Simulation summary

Task: estimate the PBEsol ΔSCF on r2SCAN+rVV10 geometries result for an O atom (in Cl2MoO2; bonded to Mo, and to Ga of the surface) of reacted MoO2Cl2 (split into ClMoO2 (on Ga and N) and Cl (on Ga)) on bare GaN(10-10) (coverage 1.01 per nm²) (remark: not checked against measurements; other products may be lower; less sure, as electrons probably drifted into a level that the hole pulls down).
Answer: O 1s core-level shift with respect to Mo-bound O in gaseous MoO₂Cl₂ -2.20 eV

Task: estimate the LAK ΔSCF on r2SCAN geometries result for an O atom (neighbours In at 2.16 Å (which has 5 O), In at 2.18 Å (5 O), In at 2.29 Å (6 O), In at 2.32 Å (7 O)) in amorphous In-Ga-Zn-O (In:Ga:Zn = 10:1:1) (quenched, defect-free, sample ID 2) (remark: not checked against measurements; a learned potential made the glass).
Answer: XPS chemical shift ΔEb of the O 1s level relative to its mean in the defect-free film 0.41 eV

Task: estimate the LAK ΔSCF on r2SCAN geometries result for an O atom (neighbours Ga at 1.90 Å (which has 4 O), Ga at 1.93 Å (5 O), In at 2.06 Å (4 O); 2.32 Å from the defect) at an O vacancy (charge +2; the missing O was bonded to 1 In, 1 Ga and 1 Zn; nearest metals Ga at 2.1 Å, In at 2.4 Å, Zn at 2.4 Å, Zn at 2.8 Å and In at 3.2 Å) in reduced-density amorphous InGaZnO₄ (ρ = 5.24 g cm⁻³) (remark: not checked against measurements; a learned potential made the glass; without the cell's charged background, about 0.2 eV higher per unit of positive charge).
Answer: XPS chemical shift ΔEb of the O 1s level relative to its mean in the defect-free film 0.44 eV

Q: What does LAK ΔSCF on r2SCAN geometries give for an O atom (neighbours Zn at 1.85 Å (which has 3 O), Zn at 1.90 Å (4 O), Zn at 1.94 Å (4 O); 2.64 Å from the defect) at an O vacancy holding one H (charge +1; as H on metal; the missing O was bonded to 1 In, 1 Ga and 1 Zn; nearest metals Ga at 2.0 Å, Zn at 2.3 Å, In at 2.7 Å, Zn at 3.3 Å and Zn at 3.5 Å) in amorphous In-Ga-Zn oxide (In:Ga:Zn = 1:3:6) (remark: not checked against measurements; a learned potential made the glass; includes a lasting rearrangement of the glass; without the cell's charged background, about 0.2 eV higher per unit of positive charge)?
A: The XPS chemical shift ΔEb of the O 1s level relative to its mean in the defect-free film is -0.08 eV.